- ZrTi3N2 (space group Amm2), (010) surface, 6.9 Å film: DFT (PBEsol) surface energy 2.35 J m-2
- Al2SiSe (space group I-42d), (110) surface, 4.0 Å film: MS-PBEl (remark: doubtful: it includes the strain energy of another functional's geometry) surface energy 0.57 J m-2
- B2Co2Nb(010) slab (space group Cmc21, No. 36), 19.0 Å thick film: SevenNet-l3i5 (machine-learned potential) surface energy 2.75 J m-2
- C5HfTa3W(110) slab (space group I4mm, No. 107), 4.5 Å thick film: HSE12s (remark: doubtful: it includes the strain energy of another functional's geometry) surface energy 1.81 J m-2
- rock-salt NaCl (space group Fm-3m), (001) surface, 11.2 Å film: PET-OMAD-S (machine-learned potential) surface energy 0.17 J m-2; vs measured: surface energy 0.3 J/m² ((001) face, extrapolated to 0 K, cleavage or contact angle)
- Rh2O3(II)-type Fe2O3(100) slab, 6.9 Å thick film: rigid-ion Morse (force field) surface energy 3.44 J m-2; vs measured: Fe2O3 (R-3c): mean surface energy 1.35 J/m² (300 K)
- TiVRuSn (space group F-43m), (110) surface, 6.7 Å film: vdW-DF-cx (remark: doubtful: it includes the strain energy of another functional's geometry) surface energy 2.20 J m-2
- Co4CuPt5(101) slab (space group P4/mmm, No. 123), 10.6 Å thick film: PET-OMat-S (machine-learned potential) surface energy 2.01 J m-2
- Co2Cu2Al (space group I4/mmm), (001) surface, 14.2 Å film: DFT-LDA (remark: doubtful: it includes the strain energy of another functional's geometry) surface energy 2.45 J m-2
- LaScSe2 (space group R-3m), (11-20) surface, 11.9 Å film: DFT (PBEsol) surface energy 0.92 J m-2
- Cu8Rh(110) slab (space group I4/mmm, No. 139), 5.4 Å thick film: DFT-LDA (remark: doubtful: it includes the strain energy of another functional's geometry) surface energy 2.23 J m-2
- CrV5(100) slab (space group Cmmm, No. 65), 4.1 Å thick film: r2SCAN+rVV10 surface energy 3.01 J m-2